First-principles data

Task: estimate the ωB97M-V/SMD//B3LYP-D4 result for the oxidation of SiH(SiH₃)F-SiH₃ (a cluster analogue of silicon) at its Si-Si linkage by H₂O₂ plus HF in aqueous media (3 further explicit waters, etchant at 1 mol/L, its parts already together, multistep oxidation) (remark: this method missed its lab check).
Answer: electronic energy of the first transition state relative to the separated reactants (Si-O forms and H transfer) 0.8 kJ/mol, electronic energy of the intermediate relative to the separated reactants (adduct) -9.3 kJ/mol, electronic energy of the second transition state relative to the separated reactants (2 Si-O bonds form, Si-Si breaks and O-O breaks) 28.6 kJ/mol and electronic energy of the product complex relative to the separated reactants -581.6 kJ/mol